First-principles data

At the r²SCAN+rVV10 level, a surface Ir atom (bonded to 9 Ir, and to Ti and I of the adsorbate; 1.2 Å below the adsorbate-free surface's top heavy atom; one of 2 alike) beside intact adsorbed TiI4 on (111) surface of iridium with 25% of its fcc hollows occupied by oxygen in a 2×2 superstructure (0.98 nm⁻² coverage) (remark: at best metastable, as a reacted form is lower; a bond of the surface opens) shows a shortest bond length Ir-Ir of 2.63 Å, a longest bond length Ir-Ir of 2.77 Å, a bond length Ir-Ti (to the adsorbate) of 2.83 Å and a bond length Ir-I (to the adsorbate) of 2.96 Å.